{"compound": "trigonal Ni₂AuIn₂", "space_group": "#156", "method": "HSE06", "electronic DOS in a window of about ±0.2 eV centered on the Fermi energy [states/eV per atom]": 0.367}
{"compound": "tetragonal Sc₂HfZn", "space_group": "#123", "method": "BLYP", "electronic DOS in a window of about ±0.2 eV centered on the Fermi energy [states/eV per atom]": 1.121, "mean Fermi speed [10⁵ m/s]": 2.108}
{"compound": "hexagonal Zr₃Ir₂CuAl₃", "space_group": "#189", "method": "TM", "electronic DOS in a window of about ±0.2 eV centered on the Fermi energy [states/eV per atom]": 0.350}
{"compound": "cubic Au₂AgZn", "space_group": "#225", "system": "at 16 gigapascals", "method": "optB88-vdW", "electronic DOS in a window of about ±0.2 eV centered on the Fermi energy [states/eV per atom]": 0.259, "mean Fermi speed [10⁵ m/s]": 14.05}
{"compound": "tetragonal Nb₃Mo₂Pd", "space_group": "#123", "method": "WC", "electronic DOS in a window of about ±0.2 eV centered on the Fermi energy [states/eV per atom]": 0.912}
{"compound": "Ta2WRu2", "space_group": "I4mm", "method": "r2SCAN+SOC", "electronic DOS in a window of about ±0.2 eV centered on the Fermi energy [states/eV per atom]": 1.219}
{"compound": "tetragonal MgPtPd₂", "space_group": "#123", "system": "+1% isotropic strain within the (001) plane", "method": "r²SCAN", "electronic DOS in a window of about ±0.2 eV centered on the Fermi energy [states/eV per atom]": 0.907, "mean Fermi speed [10⁵ m/s]": 3.863, "energy relative to the unstrained structure [meV/atom]": 0.897, "mean biaxial stress (tension positive) [GPa]": 1.089}
{"compound": "tetragonal CaTiPt₂In", "space_group": "#119", "method": "OFR2", "electronic DOS in a window of about ±0.2 eV centered on the Fermi energy [states/eV per atom]": 0.907}
{"compound": "trigonal VTa₂", "space_group": "#164", "method": "HSE06", "electronic DOS in a window of about ±0.2 eV centered on the Fermi energy [states/eV per atom]": 1.158, "mean Fermi speed [10⁵ m/s]": 3.597}
{"compound": "hexagonal ScTiSnN", "space_group": "#187", "method": "r²SCAN", "electronic DOS in a window of about ±0.2 eV centered on the Fermi energy [states/eV per atom]": 0.479}
{"compound": "orthorhombic NbW", "space_group": "#25", "method": "HSE06", "electronic DOS in a window of about ±0.2 eV centered on the Fermi energy [states/eV per atom]": 0.692}
{"compound": "TiRh2Zn", "space_group": "P4/mmm", "method": "LDA", "electronic DOS in a window of about ±0.2 eV centered on the Fermi energy [states/eV per atom]": 0.298, "mean Fermi speed [10⁵ m/s]": 2.589}
{"compound": "TiZrCN", "space_group": "R3m", "method": "OFR2", "electronic DOS in a window of about ±0.2 eV centered on the Fermi energy [states/eV per atom]": 0.303, "mean Fermi speed [10⁵ m/s]": 6.594}
{"compound": "rhombohedral VFeF₆", "space_group": "#148", "method": "AM05", "electronic DOS in a window of about ±0.2 eV centered on the Fermi energy [states/eV per atom]": 0.734, "spin polarization near EF [%]": -100, "largest on-site spin moment [μ_B]": 3.924}
{"compound": "Ti2NbBi", "space_group": "P4/mmm", "method": "LDA", "electronic DOS in a window of about ±0.2 eV centered on the Fermi energy [states/eV per atom]": 0.758, "mean Fermi speed [10⁵ m/s]": 3.298}
{"compound": "rhombohedral Y₂GeS", "space_group": "#166", "method": "HSE06", "electronic DOS in a window of about ±0.2 eV centered on the Fermi energy [states/eV per atom]": 0.164, "mean Fermi speed [10⁵ m/s]": 5.647}